- AlN (aluminum nitride), Co_Al center, charge 0, spin 2, about Cs symmetry, nucleus: Al with 4 N at 1.88 to 1.90 Å, 3.09 Å from the atom with the most spin: DD-PBE0 on HSE06 geometries e²qQ/h of ²⁷Al 1.82 MHz, ∫(ρ↑ − ρ↓) dV over the atom's Voronoi cell 0.007 electrons
- corundum (aluminum oxide), Re_Al center, charge +2, spin 1, about C1 symmetry, nucleus: Al with 6 O at 1.84 to 1.96 Å, 3.33 Å from the atom with the most spin, the higher in axial coupling's size of 2 such: HSE06 e²qQ/h of ²⁷Al -1.93 MHz, asymmetry parameter η 0.31, ∫(ρ↑ − ρ↓) dV over the atom's Voronoi cell 0.006 electrons, Ns↑ − Ns↓ in the atom's PAW sphere 0.002 electrons, l = 1 component of the spin population in the atom's PAW sphere 0.003 electrons, d-orbital spin population in the atom's PAW sphere 0.002 electrons